Simulation summary

Crystal	Space group	Case	Theory	Remark	Result
MoMn2Ga	Fm-3m	-	DFT-PBEsol	-	calculated bandgap 0.0 eV
rhombohedral Mg₄Pd₃Cd intermetallic	#166	in the unit cell of Mg₄Pd₃Zn	DFT (r2SCAN)	-	elastic constant C33 191.6 GPa; elastic constant C44 32.85 GPa; νH 0.347; polycrystalline longitudinal elastic wave velocity vl 4.776 km s⁻¹; isotropic aggregate VS 2.309 km s⁻¹; Debye characteristic temperature from elastic data 306.4 K
rhombohedral perovskite KNbO₃	-	-1.5% isotropic strain within the (112̄0) plane	DFT (LDA)	-	calculated bandgap 1.8 eV
trigonal Ag₂ReF₆ (silver rhenium fluoride)	#164	-	SevenNet-0+D3(BJ) (machine-learned potential)	doubtful: it relaxed to a cell whose proportions differ from the given one's by over 8%	volume per atom 14 Å³/atom
rhombohedral Ti₅N₄ (titanium nitride)	#166	in the unit cell of Hf₅N₄	DFT (r2SCAN)	-	nearest-neighbor distance averaged over all atoms 2.168 Å; mean first-shell distance at the Ti site 2.200 Å
orthorhombic MnFe₃N₄ (manganese iron nitride)	#25	-	MACE-MPA-0 (machine-learned potential)	-	volume per atom 9 Å³/atom
trigonal MoInO₄ (molybdenum indium oxide)	#164	-	SCAN	-	calculated bandgap 4.0 eV
Cs2PdS2	Cmc21	-2.4% biaxial strain in the (100) plane	PET-OMat-S (machine-learned potential)	-	volume per atom 30 Å³/atom